Calculated properties

Task: estimate the HSE06 result for Pb5ZnS6 (No. 164).
Answer: energy of formation -0.54 eV per atom

Task: estimate the rSCAN result for CsCl-type CoSi (No. 221) (-1.5% biaxial strain in the (001) plane).
Answer: net moment 0.42 μB per atom

Q: What does HSE06+BSE give for MgAl2Se4 (No. 121)?
A: The refractive index at 589 nm with excitons is 2.555.

Q: What does PBEsol+D3 give for SrCu2S2 (No. 139)?
A: The volume is 16.8 Å³ per atom.

Q: What does PBEsol give for CaMg3Sb2N6 (No. 1) (remark: without LO-TO splitting)?
A: The top optical phonon is 752 cm⁻¹.

Q: What does r2SCAN give for Ga7P3As3Sb (R3m) (+2.4% uniaxial strain along [0001], other dimensions held) (remark: without LO-TO splitting)?
A: The top optical phonon is 358 cm⁻¹.

Q: What does PBEsol give for AlGa3N3As (No. 8)?
A: The volume is 13.6 Å³ per atom.

Q: What does PBEsol give for Na2CaSnSTe3 (Cm) (remark: without LO-TO splitting)?
A: The top optical phonon is 313 cm⁻¹.

Q: What does PET-MAD-S 1.6+D3(BJ) (machine-learned potential) give for InAlP2 (P3m1) (-1.5% biaxial strain in the (0001) plane)?
A: The mean lattice thermal conductivity at 300 K is 38.68 W/(m K), the lattice thermal conductivity across the c axis at 300 K is 44.53 W/(m K), the lattice thermal conductivity along the c axis at 300 K is 26.99 W/(m K) and the mean lattice thermal conductivity at 300 K with a single isotope of each element is 38.83 W/(m K).

Task: estimate the HSEsol+SOC result for CuPd2In3 (No. 123).
Answer: density of states within about 0.2 eV of the Fermi level 0.253 states/eV per atom

Q: What does r2SCAN give for YAu2AgGa2 (No. 164)?
A: The energy of formation is -0.54 eV per atom.

Q: What does HSE06 give for Na2AgNbO4 (No. 121)?
A: The energy of formation is -1.96 eV per atom.

Task: estimate the SevenNet-0 (machine-learned potential) result for antiperovskite Cu3ZnN.
Answer: lowest optical phonon at the zone centre (negative if imaginary) 63.65 cm⁻¹

Task: estimate the HSE06 result for CuNiGe3O8 (No. 8) (-1.5% biaxial strain in the (100) plane).
Answer: theoretical band gap 3.59 eV

Task: estimate the r2SCAN+D3(BJ) result for P2OS2 (Cmc21) (remark: without LO-TO splitting).
Answer: top optical phonon 1170 cm⁻¹

Q: What does PET-MAD-S 1.6 (machine-learned potential) give for TaHfInC (No. 187)?
A: The elastic constant C44 is 84.59 GPa, the Poisson's ratio (Hill average) is 0.237, the longitudinal speed of sound in a polycrystal is 4.356 km/s, the transverse speed of sound in a polycrystal is 2.557 km/s and the elastic Debye temperature is 331.1 K.